PBE+D4 predicts that Zn6P3BrCl2 (P31m) (remark: doubtful: it includes the strain energy of another functional's geometry) has a formation energy of -0.49 eV per atom.